{"formula": "an NbOI2-type monolayer of NbOI2", "case": "at +2% strain along the halogen-bridged axis with the other axis held, relaxed from a polar start", "xc": "DFT-PBEsol", "remark": "not checked against measurements", "repeat distance along the metal-oxygen chains [Å]": 3.860, "cell length along the halogen-bridged axis [Å]": 7.616, "thickness between the outermost atomic planes [Å]": 4.52, "metal dimerization, long minus short metal-metal distance across the halogen bridges [Å]": 1.276, "2D in-plane polarization Pin [pC/m]": 36, "effective charge per metal atom averaged over the polar displacement [e]": 10.4}